Simulation summary

HSE06 run on Ba2CdWO6 in I4/m finished: length of lattice vector a = 5.892 angstrom, lattice constant c = 8.424 angstrom